DFT results

Calculations on the (201) twin interface in monoclinic HfO$_2$ with PBEsol (remark: from thin grains and few k-points, so it can be tenths of an eV off; the two grains' band edges are offset, which narrows the gap) yield a highest occupied state energy referenced to the bulk valence-band maximum of -0.03 eV and a lowest unoccupied level minus the bulk CBM of 0.23 eV.
With PBEsol, we obtain for the Σ9 (5 5 11)/(1 1 13)[1-10] asymmetric tilt grain boundary in diamond-cubic Si (remark: from thin grains and few k-points, so it can be tenths of an eV off; a lower structure may exist) a highest occupied state energy referenced to the bulk valence-band maximum of -0.10 eV and a lowest unoccupied level minus the bulk CBM of 0.08 eV.
Calculations on the Σ43 (335)[1-10] symmetric tilt grain boundary in diamond-cubic C with r2SCAN (remark: from thin grains and few k-points, so it can be tenths of an eV off) yield a highest occupied state energy referenced to the bulk valence-band maximum of -0.27 eV and a lowest unoccupied level minus the bulk CBM of -0.34 eV.
With PBEsol, we obtain for the Σ3 (110) twist grain boundary in rock-salt MgO (remark: from thin grains and few k-points, so it can be tenths of an eV off; the two grains' band edges are offset, which narrows the gap) a highest occupied state energy referenced to the bulk valence-band maximum of 0.24 eV and a lowest unoccupied level minus the bulk CBM of -1.35 eV.
Calculations on the Σ51 (117)[1-10] symmetric tilt grain boundary in diamond-cubic Ge with r2SCAN (remark: from thin grains and few k-points, so it can be tenths of an eV off; may depend on the cell's size) yield a highest occupied state energy referenced to the bulk valence-band maximum of -0.28 eV and a lowest unoccupied level minus the bulk CBM of -0.09 eV.